When ScHfTaO6 (space group P42nm) is calculated with r2SCAN (remark: doubtful), the electron effective mass is 1.56 m_e. We ran r2SCAN on Ca<sub>5</sub>MgSSe<sub>5</sub> (space group Cm, monoclinic) (remark: doubtful) and found that its electron effective mass is 0.41 m_e. When AlNbO<sub>4</sub> (space group Cmmm, orthorhombic) is calculated with PBEsol, the electron effective mass is 0.84 m_e. When CsScTe<sub>2</sub> (space group C2/c, monoclinic) is calculated with LDA, the electron effective mass is 1.61 m_e. We ran MVS on GaBr2I (space group P63/mmc) and found that its electron effective mass is 0.66 m_e. We ran r2SCAN+D3(BJ) on MgCu<sub>2</sub>InGaS<sub>5</sub> (space group Cm, monoclinic) and found that its electron effective mass is 0.17 m_e. We ran r2SCAN on AcScWO<sub>6</sub> (space group P312, trigonal) and found that its electron effective mass is 2.23 m_e. When Pb3CdS2Se2 (space group R3m) is calculated with r2SCAN (remark: doubtful), the electron effective mass is 0.18 m_e.